First-principles data

* Ru2Al3 (space group I4/mmm), dissolved Cu, rich limits set by the pure elements or spontaneous vacancies, ignoring other compounds: DFT-r2SCAN (remark: this method missed its lab check; this route is in doubt) equilibrium activation energy of diffusion by Ru vacancies, from its most stable site (Ru-rich) 6.30 eV, equilibrium activation energy of diffusion by Al vacancies, from its most stable site (Ru-rich) 2.91 eV, equilibrium activation energy of diffusion by Ru vacancies, from its most stable site (Al-rich) 3.73 eV, equilibrium activation energy of diffusion by Al vacancies, from its most stable site (Al-rich) 6.73 eV
* RuTi (space group Pm-3m), solute In atoms, element-rich limits at μi = μi(pure element) or where a vacancy formation energy reaches zero, other compounds neglected: optB86b-vdW on r2SCAN geometries (remark: the same calculation in r2SCAN missed its lab check; this route is in doubt) equilibrium activation energy of diffusion by Ru vacancies, from its most stable site (Ru-rich) 8.99 eV, equilibrium activation energy of diffusion by Ti vacancies, from its most stable site (Ru-rich) 4.59 eV, equilibrium activation energy of diffusion by Ru vacancies, from its most stable site (Ti-rich) 5.03 eV, equilibrium activation energy of diffusion by Ti vacancies, from its most stable site (Ti-rich) 6.74 eV